Within RPBE at r2SCAN's lattice, Ga on Si's site next to N on O's site in alpha-quartz SiO2 (P3221) (charge -1, C1 symmetry, local vibrational mode: the only one, mainly a stretch of Si-N, in a phonon gap) (remark: its lab check passed, but had no case like this) is found to have a harmonic wavenumber of 958 cm-1.
Within rev-vdW-DF2, the band of the bend of SiH bonded to three Si (4 modes per cell) at the reacting site before the step SiH2Cl2(g) → SiHCl2* + H* (at two bonded surface atoms (bare Si and bare Si)) on otherwise hydrogen-terminated Si(110) surface (1.3 nm² supercell) is found to have a harmonic wavenumber (intensity-weighted mean) of 610 cm-1.